First-principles data

gaseous ReO(NH2)⁻, doublet, anion of: amidooxorhenium | ωB97X-D3(BJ) (remark: a ground state's spin is unsure) | internuclear separation R(Re–O): 1.704 Å | internuclear separation R(Re–N): 1.965 Å | θ(N–Re–O): 151 deg